{"formula": "SrBiO(BO3)", "sg": "P21/c", "xc": "r2SCAN", "electron DOS effective mass [m_e]": 1.1, "Nc at 300 K [cm^-3]": 3e+19, "energy of the next conduction band above the lowest one [eV]": 0.18, "mh [m_e]": 2.3, "hole density-of-states effective mass [m_e]": 6.4, "hole effective density of states (Nv) at 300 K [cm^-3]": 4e+20}